Calculated properties

## C<sub>8</sub>H<sub>12</sub>CoN<sub>2</sub>O<sub>4</sub>S (Pmc2<sub>1</sub>)
r²SCAN+rVV10 and PBEsol+U results
electronic permittivity: 2.92
refractive index: 1.71
birefringence: 0.110
reflectance below the gap: 0.069
electronic polarisability: 23.1 Å³ per formula unit

## CsLi<sub>2</sub>Cl<sub>3</sub> (Pbcn)
HSE results
electronic permittivity: 2.49
refractive index: 1.58
birefringence: 0.006
reflectance below the gap: 0.050
electronic polarisability: 12.0 Å³ per formula unit

## Ba<sub>2</sub>FeSbO<sub>6</sub> (Fm-3m)
HSE results
electronic permittivity: 4.65
refractive index: 2.16
birefringence: 0.000
reflectance below the gap: 0.134
electronic polarisability: 17.5 Å³ per formula unit

## cadmium sulfide (P6<sub>3</sub>mc)
HSE results
electronic permittivity: 5.12
refractive index: 2.26
birefringence: 0.006
reflectance below the gap: 0.150
electronic polarisability: 6.92 Å³ per formula unit
measured: CdS (hexagonal, P63mc): size of the birefringence = 0.023 (at 589 nm); CdS (phase not stated): refractive index = 2.5 (average); CdS (wurtzite, P63mc): electronic permittivity = 5.31

## BaCa<sub>2</sub>Ge<sub>3</sub>O<sub>9</sub> (P-1)
r²SCAN results
electronic permittivity: 3.15
ionic permittivity: 7.92
refractive index: 1.77
birefringence: 0.031
reflectance below the gap: 0.078
electronic polarisability: 21.4 Å³ per formula unit

## Ba<sub>2</sub>MnTaO<sub>6</sub> (I4/mmm)
r²SCAN+U and HSE06 results
electronic permittivity: 4.72
ionic permittivity: 24.4
refractive index: 2.17
birefringence: 0.147
reflectance below the gap: 0.136
electronic polarisability: 17.8 Å³ per formula unit

## BaAg<sub>2</sub>SnTe<sub>3</sub>S (P1)
HSE results
electronic permittivity: 7.76
refractive index: 2.78
birefringence: 0.285
reflectance below the gap: 0.222
electronic polarisability: 41.4 Å³ per formula unit

## C<sub>2</sub>H<sub>4</sub>Cl<sub>2</sub>Pt (P-1)
r²SCAN and r²SCAN+rVV10 results
electronic permittivity: 3.41
ionic permittivity: 0.42
refractive index: 1.85
birefringence: 0.298
reflectance below the gap: 0.088
electronic polarisability: 12.8 Å³ per formula unit